Simulation summary

* Al2AuSc3 (P4/mmm): DFT-PBEsol formation energy -0.58 eV/atom
* CaCu4MgSe6Si2Te2 (Cm): PET-OMat-S (machine-learned potential) formation energy -0.52 eV/atom
* In5As2Sb3 (Cm): DFT-HSE06 (remark: doubtful: it includes the strain energy of another functional's geometry) formation energy -0.27 eV/atom
* AuNiZn3 (P21/m): PET-OMat-S (machine-learned potential) formation energy -0.17 eV/atom
* Br2CuLi4N (Immm): WC (remark: doubtful: it includes the strain energy of another functional's geometry) formation energy -1.06 eV/atom
* Cd4S4SeZn (R3m): DFT (LDA) (remark: doubtful: it includes the strain energy of another functional's geometry) formation energy -0.66 eV/atom
* Ge3Si (I-42d): DFT-r2SCAN formation energy 0.01 eV/atom
* Hf3S2Se8Ta2 (Cm): rVV10 formation energy -1.11 eV/atom
* InAu2Sb (P4/mmm): rev-vdW-DF2 (remark: doubtful: it includes the strain energy of another functional's geometry) formation energy -0.07 eV/atom
* NbSn3S8 (C2/m), sheet, 1 layer: PET-MAD-S 1.6 (machine-learned potential) (remark: doubtful: it includes the strain energy of another functional's geometry) formation energy -0.64 eV/atom
* Y2CuAl3 (P63/mmc): r²SCAN+D3(BJ)-ATM formation energy -0.51 eV/atom
* PtAu15 (P-6m2): r²SCAN+SOC (remark: doubtful: it includes the strain energy of another functional's geometry) formation energy 0.01 eV/atom
* Ca2Pt2SiGe5 (Amm2): MACE-MPA-0 (machine-learned potential) formation energy -0.58 eV/atom
* BaPdSr3 (Pm-3m): DFT-r2SCAN formation energy -0.28 eV/atom
* Au2BaMg (R-3m): DFT-r2SCAN formation energy -0.71 eV/atom
* Nb2Ta8Zr (C2/m): PET-MAD-S 1.6 (machine-learned potential) formation energy 0.03 eV/atom
* TaZn8 (I4/mmm): DFT-HSE06 (remark: doubtful: it includes the strain energy of another functional's geometry) formation energy 0.06 eV/atom
* Ga3In5Se6Te2 (Cm): rVV10 formation energy -0.45 eV/atom
* PtSrZn (P4/nmm): PET-MAD-S 1.6 (machine-learned potential) formation energy -0.77 eV/atom
* CrMo3W5 (Imm2): DFT-HSE06 formation energy 0.14 eV/atom
* Al4GaInSSe5 (Cm): DFT (LDA) (remark: doubtful: it includes the strain energy of another functional's geometry) formation energy -0.66 eV/atom
* Ag2BiIn4SbTe4 (C222): r²SCAN+SOC formation energy -0.29 eV/atom
* Ca2Ga4Ge2LaSi2Y (C2/m): SG4 (remark: doubtful: it includes the strain energy of another functional's geometry) formation energy -0.61 eV/atom
* NaO3 (sodium ozonide) (Imm2): DFT (LDA) (remark: doubtful: it includes the strain energy of another functional's geometry) formation energy -0.77 eV/atom